Calculated properties

Crystal  Space group  Functional  Shear elastic modulus [GPa]  Young's modulus (Y) [GPa]
Na3Ge3TaSi2O14  P1  r2SCAN meta-GGA  44  112